Computed values

Crystal & Symmetry & Functional & Lowest q = 0 optical phonon frequency ν_opt (minus sign if imaginary) [cm⁻¹] \\
\hline
Zn2CdMg3S6 & Pm & SevenNet-0 (machine-learned potential) & 55.12 \\